Calculated properties

Calculations on CsRbAuSb (space group P21/m) with r2SCAN+rVV10 yield a mean electron effective mass of 0.47 m_e.
With r2SCAN+D3(BJ), we obtain for AgIn₃P₂Se₂ (space group P4̄m2) a mean electron effective mass of 0.06 m_e.
With DFT-r2SCAN, we obtain for Ag2TiS3 (space group Cc) (remark: doubtful) a mean electron effective mass of 1.65 m_e.
With optB88-vdW, we obtain for Sr₆Te₅Se (space group C2/m) (remark: doubtful) a mean electron effective mass of 0.31 m_e.
Calculations on CsLuInF₇ (space group Amm2) with TPSS yield a mean electron effective mass of 0.59 m_e.
Calculations on Ga2Si4O11 (space group P-1) with HSE06+D3(BJ) yield a mean electron effective mass of 0.50 m_e.
With rVV10, we obtain for ordered LaI₀.₅Br₂.₅ (space group Cm) a mean electron effective mass of 1.68 m_e.
With DFT-HSE06, we obtain for Ca₂Y₂AgAuSe₂Te₄ (space group Amm2) a mean electron effective mass of 0.74 m_e.